DFT results

When Hf3NbRu2 (space group P4/mmm) is calculated with DFT-r2SCAN, the interband ε_2 at 3 eV is 16 and the interband ε_2 at 5 eV is 13.
When orthorhombic Ge1 Pd5 Sc6 (space group Immm) is calculated with DFT-r2SCAN, the interband ε_2 at 0.5 eV is 77, the interband ε_2 at 0.75 eV is 35, the interband ε_2 at 1 eV is 17, the interband ε_2 at 1.25 eV is 12, the interband ε_2 at 1.5 eV is 11 and the interband ε_2 at 2 eV is 6.6.
We ran r2SCAN+U on Ba2NiPtO6 (space group Fm-3m) and found that its interband ε_2 at 3 eV is 1.4 and its interband ε_2 at 5 eV is 3.5.
We ran DFT-r2SCAN on Mg5Pd2Ga5 (space group C2/m) and found that its interband ε_2 at 3 eV is 11 and its interband ε_2 at 5 eV is 4.2.
We ran DFT-r2SCAN on hexagonal Ga3 Ti4 (space group P6/mmm) and found that its interband ε_2 at 3 eV is 12 and its interband ε_2 at 5 eV is 11.
We ran DFT-r2SCAN on tetragonal As1 Pt5 Si1 (space group P4/mmm) and found that its interband ε_2 at 3 eV is 17 and its interband ε_2 at 5 eV is 9.3.
When monoclinic In1 Pt2 Sr8 (space group C2/m) is calculated with DFT-r2SCAN, the interband ε_2 at 0.5 eV is 49, the interband ε_2 at 0.75 eV is 33, the interband ε_2 at 1 eV is 27, the interband ε_2 at 1.25 eV is 22, the interband ε_2 at 1.5 eV is 16 and the interband ε_2 at 2 eV is 9.0.
When tetragonal Ga5 Pt1 (space group I4/mcm) is calculated with DFT-r2SCAN, the interband ε_2 at 3 eV is 22 and the interband ε_2 at 5 eV is 6.9.
We ran DFT-r2SCAN on tetragonal Fe4 Ni1 Pt5 (space group P4/mmm) and found that its interband ε_2 at 0.5 eV is 47, its interband ε_2 at 0.75 eV is 24, its interband ε_2 at 1 eV is 21, its interband ε_2 at 1.25 eV is 21, its interband ε_2 at 1.5 eV is 23 and its interband ε_2 at 2 eV is 29.
We ran DFT-r2SCAN on tetragonal Ag2 Al1 Sc3 (space group P4/mmm) and found that its interband ε_2 at 3 eV is 8.5 and its interband ε_2 at 5 eV is 6.3.
When tetragonal Ge2 Rh5 Y2 Zn1 (space group P4/mbm) is calculated with DFT-r2SCAN, the interband ε_2 at 0.5 eV is 69, the interband ε_2 at 0.75 eV is 50, the interband ε_2 at 1 eV is 41, the interband ε_2 at 1.25 eV is 34, the interband ε_2 at 1.5 eV is 26 and the interband ε_2 at 2 eV is 21.
We ran r2SCAN+rVV10 on monoclinic Bi1 Mg2 Sn2 (space group P21/m) and found that its interband ε_2 at 3 eV is 9.9 and its interband ε_2 at 5 eV is 4.2.
We ran DFT-r2SCAN on tetragonal Au1 Hf2 W1 (space group P4/mmm) and found that its interband ε_2 at 3 eV is 16 and its interband ε_2 at 5 eV is 11.
When orthorhombic Ga1 Sc1 (space group Cmmm) is calculated with DFT-r2SCAN, the interband ε_2 at 0.5 eV is 59, the interband ε_2 at 0.75 eV is 34, the interband ε_2 at 1 eV is 26, the interband ε_2 at 1.25 eV is 20, the interband ε_2 at 1.5 eV is 17 and the interband ε_2 at 2 eV is 19.
We ran r2SCAN+rVV10 on orthorhombic Ag2 Ba1 Sc1 Se4 (space group I222) and found that its interband ε_2 at 0.5 eV is 8.6, its interband ε_2 at 0.75 eV is 5.8, its interband ε_2 at 1 eV is 2.5, its interband ε_2 at 1.25 eV is 2.5, its interband ε_2 at 1.5 eV is 3.8 and its interband ε_2 at 2 eV is 1.7.
When cubic La2 Rh3 Sb2 (space group I213) is calculated with DFT-r2SCAN, the interband ε_2 at 0.5 eV is 50, the interband ε_2 at 0.75 eV is 40, the interband ε_2 at 1 eV is 30, the interband ε_2 at 1.25 eV is 21, the interband ε_2 at 1.5 eV is 21 and the interband ε_2 at 2 eV is 14.